Computed values

Crystal	Space group	System	Functional	Remark	Result
Sc2MgB6	-	(10-10) surface slab, t_film ≈ 14 Å, surface ∥ parent {11-20}_hex	vdW-DF2	-	mean density of states in a window of roughly ±0.2 eV centred on EF 0.234 states/eV per atom
(110)-oriented Pd3Pt5 surface	P4/mmm	d_slab = 7.8 Å	DFT-r2SCAN	-	mean density of states in a window of roughly ±0.2 eV centred on EF 1.649 states/eV per atom
Sn5Se6	C2/m	(010) surface, 6.1 Å film	DFT (LDA)	doubtful	mean density of states in a window of roughly ±0.2 eV centred on EF 0.587 states/eV per atom
RhPd	-	(11-20) film, about 10 Å thick, with Au for the outermost Pd	DFT-r2SCAN	-	mean density of states in a window of roughly ±0.2 eV centred on EF 1.528 states/eV per atom
(110)-oriented AgPdSr2 surface	Fm-3m	d_slab = 13.2 Å	mTASK	doubtful	mean density of states in a window of roughly ±0.2 eV centred on EF 0.555 states/eV per atom
(10-10)-oriented AlNiPdHf surface	P-3m1	d_slab = 10.8 Å	DFT-PBEsol	-	mean density of states in a window of roughly ±0.2 eV centred on EF 0.635 states/eV per atom
(11-20)-oriented V3HfC4 surface	R-3m	d_slab = 7.5 Å	r²SCAN+SOC	-	mean density of states in a window of roughly ±0.2 eV centred on EF 0.442 states/eV per atom
TaSiP	P4/nmm	-	DFT-HSE06	-	mean density of states in a window of roughly ±0.2 eV centred on EF 0.179 states/eV per atom
Co5InAl4	P4/mmm	-	DFT-PBEsol	-	mean density of states in a window of roughly ±0.2 eV centred on EF 0.440 states/eV per atom; G_VRH 111.1 GPa; aggregate Young's modulus Y (VRH) 277.2 GPa; C11 311.6 GPa; C12 110.1 GPa; C13 132.2 GPa
(110)-oriented AlCu3Ag2 surface	P2/m	d_slab = 9.4 Å	SCAN+rVV10	-	mean density of states in a window of roughly ±0.2 eV centred on EF 0.325 states/eV per atom
(100)-oriented Ni5Co surface	Cmmm	d_slab = 10.4 Å	DFT-PBEsol	-	mean density of states in a window of roughly ±0.2 eV centred on EF 1.378 states/eV per atom; degree of spin polarisation around EF -80.90 %; largest local spin magnetic moment μ_spin 1.966 Bohr magnetons
Rh5ZrSc4	P4/mmm	-	HSE03	-	mean density of states in a window of roughly ±0.2 eV centred on EF 0.416 states/eV per atom
(001)-oriented TiZrSi surface	I4/mmm	d_slab = 14.7 Å	DFT (LDA)	-	mean density of states in a window of roughly ±0.2 eV centred on EF 1.174 states/eV per atom
Zn2Au4LaMg	R-3m	-	vdW-DF-cx	-	mean density of states in a window of roughly ±0.2 eV centred on EF 0.431 states/eV per atom
Cu2V	I4/mmm	-	r²SCAN+D3(BJ)-ATM	-	mean density of states in a window of roughly ±0.2 eV centred on EF 0.791 states/eV per atom; avg. Fermi velocity vF 4.204 10⁵ m/s
Cr8Ru	I4/mmm	-	DFT-PBEsol	-	mean density of states in a window of roughly ±0.2 eV centred on EF 0.972 states/eV per atom; G_VRH 124.2 GPa; aggregate Young's modulus Y (VRH) 325.7 GPa; C11 490.9 GPa; C12 193.2 GPa; C13 176.2 GPa
PdCo4Mn	P2/m	-	DFT-r2SCAN	-	mean density of states in a window of roughly ±0.2 eV centred on EF 0.625 states/eV per atom; degree of spin polarisation around EF -55.54 %; G_VRH 77.79 GPa; aggregate Young's modulus Y (VRH) 203.5 GPa; largest local spin magnetic moment μ_spin 3.786 Bohr magnetons; Hill-averaged Poisson ratio 0.308
(11-20)-oriented CoIrLaO6 surface	P312	d_slab = 7.6 Å	r²SCAN+rVV10	doubtful: the run may have ended in a false, metastable or unconverged electronic or spin state	mean density of states in a window of roughly ±0.2 eV centred on EF 0.244 states/eV per atom; degree of spin polarisation around EF -90.21 %; largest local spin magnetic moment μ_spin 1.964 Bohr magnetons
(100)-oriented Hf2Ge surface	I4/mcm	d_slab = 6.5 Å	DFT-r2SCAN	-	mean density of states in a window of roughly ±0.2 eV centred on EF 0.744 states/eV per atom
(101)-oriented SnZr2 surface	I4/mcm	d_slab = 6.6 Å	DFT-HSE06	-	mean density of states in a window of roughly ±0.2 eV centred on EF 0.767 states/eV per atom
(10-10)-oriented Au6SrSi surface	R-3m	d_slab = 3.9 Å	DFT-HSE06	-	mean density of states in a window of roughly ±0.2 eV centred on EF 0.208 states/eV per atom
(100)-oriented RuTiZr2N4 surface	P2_1/m	d_slab = 10.2 Å	DFT-r2SCAN	-	mean density of states in a window of roughly ±0.2 eV centred on EF 0.302 states/eV per atom
(10-11)-oriented Ni7Mo6 surface	R-3m	d_slab = 8.0 Å	DFT (LDA)	-	mean density of states in a window of roughly ±0.2 eV centred on EF 1.273 states/eV per atom
Mo5Nb4Ti	P4/mmm	-	HSEsol	-	mean density of states in a window of roughly ±0.2 eV centred on EF 0.738 states/eV per atom